SiF$_{4}$ adsorbed on the α-cristobalite SiO$_{2}$ (101) surface with 2.4 OSiMe3 nm⁻² and 2.4 OH nm⁻² (molecular adsorption, coverage 0.61 nm⁻²) was studied in r2SCAN+rVV10 (remark: one of several forms of this termination; at best metastable, as a reacted form is lower in r2SCAN+rVV10), where its length of the shortest O-H···F H-bond, measured from the surface H atom to the acceptor equals 2.13 Å and its maximum adsorption-induced Si–F bond length change equals 0.006 Å.